Calculated properties

amorphous InGaZnO4 (cooled at 3 K/ps), In atom (bonded to 4 O; 3.23 Å from the defect) at interstitial H (charge -1; as H on metal; nearest metals Zn at 1.8 Å, Zn at 2.0 Å, Ga at 2.0 Å, Ga at 2.8 Å and Zn at 3.1 Å); LAK on r2SCAN geometries (remark: such values missed their lab check, which had only other elements; a learned potential made the glass; usually not the lowest form at this charge); ¹¹⁵In nuclear quadrupole coupling constant (C_Q) -408 MHz